First-principles data

crystal	system	theory	remark	minimum Mo–O bond length [angstrom]	maximum bond distance r_max(Mo–O) [angstrom]	min. Mo-Mo bond distance [angstrom]	longest Mo-Mo bond distance [angstrom]	molybdenum–nitrogen bond distance to the adsorbate [angstrom]
half-monolayer (2×1) phase of O in triply coordinated sites on Mo(110)	surface Mo atom (bonded to 2 O and 10 Mo, and to N of the adsorbate; 1.0 Å below the adsorbate-free surface's top heavy atom) beside reacted ZrCp(NMe2)3 (split into C9H17N2Zr (on Mo and O) and C2H6N (on Mo)), adsorption density 0.89 nm⁻²	r2SCAN+rVV10	other products may be lower	2.09	2.11	2.57	3.25	2.21